InP (indium monophosphide) (F-43m), 90° Shockley partial dislocation, Burgers vector 1/6⟨112⟩, line along ⟨110⟩, glide plane (111), core structure: glide set, with the double-period reconstruction, dipole array with cores 20 Å apart by HSE06 on r2SCAN geometries (remark: this method missed its lab check) => highest occupied electronic state of the two cores, referenced to the bulk valence band edge (bulk E<sub>g</sub> = 1.36 eV) 0.51 eV, lowest unoccupied level relative to the bulk VBM (over both cores, bulk band gap 1.36 eV) 1.35 eV
ZnSe (F-43m), 30° Shockley partial, Burgers vector 1/6⟨112⟩, line along ⟨110⟩, glide plane (111), core structure: glide set, unreconstructed, dipole array with cores 19 Å apart by dielectric-dependent r2SCAN hybrid on r2SCAN geometries (remark: the same calculation in HSE06 missed its lab check) => highest occupied electronic state of the two cores, referenced to the bulk valence band edge (bulk E<sub>g</sub> = 2.83 eV) 0.81 eV, lowest unoccupied level relative to the bulk VBM (over both cores, bulk band gap 2.83 eV) 2.70 eV
ZnTe (zinc telluride) (F-43m), pure-edge Lomer dislocation with b = a/2⟨110⟩, Burgers vector 1/2⟨110⟩, line along ⟨110⟩, glide plane (001), lowest core structure found, dipole array with cores 21 Å apart by dielectric-dependent r2SCAN hybrid on r2SCAN geometries (remark: the same calculation in HSE06 missed its lab check; the crystal between the cell's cores is strongly sheared) => highest occupied electronic state of the two cores, referenced to the bulk valence band edge (bulk E<sub>g</sub> = 2.5 eV) 0.92 eV, lowest unoccupied level relative to the bulk VBM (over both cores, bulk band gap 2.5 eV) 1.58 eV
AlAs (aluminium arsenide) (F-43m), pure-edge Lomer dislocation with b = a/2⟨110⟩, Burgers vector 1/2⟨110⟩, line along ⟨110⟩, glide plane (001), core structure: 5/7 ring, dipole array with cores 20 Å apart by HSE06 on r2SCAN geometries (remark: this method missed its lab check; the crystal between the cell's cores is strongly sheared) => highest occupied electronic state of the two cores, referenced to the bulk valence band edge (bulk E<sub>g</sub> = 2.09 eV) 0.64 eV, lowest unoccupied level relative to the bulk VBM (over both cores, bulk band gap 2.09 eV) 1.84 eV
BP (boron monophosphide) (F-43m), undissociated screw dislocation, Burgers vector 1/2⟨110⟩, line along ⟨110⟩, core structure: shuffle set, in the middle of a six-membered ring, dipole array with cores 16 Å apart by dielectric-dependent r2SCAN hybrid on r2SCAN geometries (remark: the same calculation in HSE06 missed its lab check) => HOMO position above bulk E<sub>v</sub>, bulk bandgap 2.0 eV 0.19 eV, E<sub>LUMO</sub> − E<sub>VBM</sub>(bulk) (bulk E<sub>g</sub> = 2.0 eV) 1.54 eV
GaN (gallium mononitride) (P6<sub>3</sub>mc), c-type threading dislocation, Burgers vector [0001], line along [0001], lowest core structure found, dipole array with cores 18 Å apart by DFT-r2SCAN (remark: the same calculation in HSE06 missed its lab check) => HOMO position above bulk E<sub>v</sub>, bulk bandgap 2.37 eV 1.02 eV, E<sub>LUMO</sub> − E<sub>VBM</sub>(bulk) (bulk E<sub>g</sub> = 2.37 eV) 2.25 eV
C (Fd-3m), perfect screw dislocation, Burgers vector 1/2⟨110⟩, line along ⟨110⟩, core structure: glide set, reconstructed with a double period, dipole array with cores 12 Å apart by dielectric-dependent r2SCAN hybrid on r2SCAN geometries (remark: the same calculation in HSE06 missed its lab check) => HOMO position above bulk E<sub>v</sub>, bulk bandgap 5.59 eV 0.08 eV, E<sub>LUMO</sub> − E<sub>VBM</sub>(bulk) (bulk E<sub>g</sub> = 5.59 eV) 4.79 eV
ZnS (zinc(II) sulfide) (F-43m), full 60° dislocation, Burgers vector 1/2⟨110⟩, line along ⟨110⟩, glide plane (111), lowest core structure found, dipole array with cores 18 Å apart by dielectric-dependent r2SCAN hybrid on r2SCAN geometries (remark: the same calculation in HSE06 missed its lab check) => highest occupied electronic state of the two cores, referenced to the bulk valence band edge (bulk E<sub>g</sub> = 3.95 eV) 1.03 eV, lowest unoccupied level relative to the bulk VBM (over both cores, bulk band gap 3.95 eV) 3.68 eV
Si (elemental silicon) (Fd-3m), vacancy-type Frank partial dislocation, Burgers vector 1/3⟨111⟩, line along ⟨110⟩, fault plane (111), core structure: 5/7 ring, with every atom fourfold, dipole array with cores 16 Å apart by HSE06 on r2SCAN geometries (remark: this method missed its lab check) => HOMO position above bulk E<sub>v</sub>, bulk bandgap 1.15 eV 0.17 eV, E<sub>LUMO</sub> − E<sub>VBM</sub>(bulk) (bulk E<sub>g</sub> = 1.15 eV) 0.92 eV
Ge (germanium) (Fd-3m), full 60° dislocation, Burgers vector 1/2⟨110⟩, line along ⟨110⟩, glide plane (111), core structure: glide set, with a 5/7 ring and its core atoms paired along the line, dipole array with cores 20 Å apart by HSE06 on r2SCAN geometries (remark: this method missed its lab check; the cell has little or no gap, so it may not be converged) => HOMO position above bulk E<sub>v</sub>, bulk bandgap 0.77 eV 0.15 eV, E<sub>LUMO</sub> − E<sub>VBM</sub>(bulk) (bulk E<sub>g</sub> = 0.77 eV) 0.31 eV
ZnO (zinc monoxide) (P6<sub>3</sub>mc), 90° Shockley partial dislocation on the basal plane, Burgers vector 1/3⟨1-100⟩, line along ⟨11-20⟩, glide plane (0001), core structure: glide set, unreconstructed, dipole array with cores 15 Å apart by DFT-r2SCAN (remark: the same calculation in HSE06 missed its lab check; the cell has little or no gap, so it may not be converged; bands overlap or are partly filled) => highest occupied electronic state of the two cores, referenced to the bulk valence band edge (bulk E<sub>g</sub> = 1.26 eV) 1.01 eV, lowest unoccupied level relative to the bulk VBM (over both cores, bulk band gap 1.26 eV) 1.01 eV
BAs (boron monoarsenide) (F-43m), 30° Shockley partial dislocation, Burgers vector 1/6⟨112⟩, line along ⟨110⟩, glide plane (111), core structure: shuffle set, without the glide set's core column, dipole array with cores 16 Å apart by dielectric-dependent r2SCAN hybrid on r2SCAN geometries (remark: the same calculation in HSE06 missed its lab check) => highest occupied electronic state of the two cores, referenced to the bulk valence band edge (bulk E<sub>g</sub> = 1.9 eV) 0.18 eV, lowest unoccupied level relative to the bulk VBM (over both cores, bulk band gap 1.9 eV) 0.88 eV
InN (P63mc), threading edge (a-type) dislocation, Burgers vector 1/3⟨11-20⟩, line along [0001], glide plane (1-100), core structure: 5/7 ring, dipole array with cores 19 Å apart by DFT-r2SCAN (remark: the same calculation in HSE06 missed its lab check; the cell has little or no gap, so it may not be converged; bands overlap or are partly filled) => HOMO position above bulk E<sub>v</sub>, bulk bandgap 0.08 eV 0.73 eV, E<sub>LUMO</sub> − E<sub>VBM</sub>(bulk) (bulk E<sub>g</sub> = 0.08 eV) 0.80 eV
SiC (carborundum) (F-43m), undissociated screw dislocation, Burgers vector 1/2⟨110⟩, line along ⟨110⟩, lowest core structure found, dipole array with cores 15 Å apart by HSE06 on r2SCAN geometries (remark: this method missed its lab check) => HOMO position above bulk E<sub>v</sub>, bulk bandgap 2.23 eV 0.44 eV, E<sub>LUMO</sub> − E<sub>VBM</sub>(bulk) (bulk E<sub>g</sub> = 2.23 eV) 2.32 eV
BN (F-43m), 30° Shockley partial, Burgers vector 1/6⟨112⟩, line along ⟨110⟩, glide plane (111), lowest core structure found, dipole array with cores 12 Å apart by HSE06 on r2SCAN geometries (remark: this method missed its lab check; the cell has little or no gap, so it may not be converged; an electronic state is unsure; bands overlap or are partly filled) => highest occupied electronic state of the two cores, referenced to the bulk valence band edge (bulk E<sub>g</sub> = 5.79 eV) 2.22 eV, lowest unoccupied level relative to the bulk VBM (over both cores, bulk band gap 5.79 eV) 2.22 eV
AlP (F-43m), perfect 60° dislocation, Burgers vector 1/2⟨110⟩, line along ⟨110⟩, glide plane (111), core structure: shuffle set, with a fivefold column, dipole array with cores 18 Å apart by DFT-r2SCAN (remark: the same calculation in HSE06 missed its lab check) => highest occupied electronic state of the two cores, referenced to the bulk valence band edge (bulk E<sub>g</sub> = 1.92 eV) 0.86 eV, lowest unoccupied level relative to the bulk VBM (over both cores, bulk band gap 1.92 eV) 1.00 eV